DFT results

| formula | symmetry | case | method | result |
|---|---|---|---|---|
| Ba2SbF | P4/mmm | - | DFT-PBEsol | K0 36 GPa |
| Al3YN4 | C2/m | - | GLLB-SC | direction-averaged hole mass mh (harmonic mean) 0.749 m_0 |
| dhcp palladium | P63/mmc | - | DFT (LDA) | electronic density of states near the Fermi level (within about 0.2 eV) 2.124 states/eV per atom |
| ordered Cd0.75Hg0.25S | P3m1 | +1% uniaxial strain along [11-20] | DFT-PBEsol | V/N 25.1 Å³ per atom |